Calculated properties

With r²SCAN, we obtain for Li2CoSnS4 (space group Pc) a largest spin moment on one atom of 2.418 μB.
Calculations on Nb2MoVS8 (space group Pmm2) with HSE06+D3(BJ) yield a largest spin moment on one atom of 1.418 μB.
With LDA, we obtain for stannite-type CuMn2InSe4 (space group #121) a largest spin moment on one atom of 4.498 μB.
With HISS, we obtain for YbVO4 (space group I41/amd) a largest spin moment on one atom of 0.959 μB.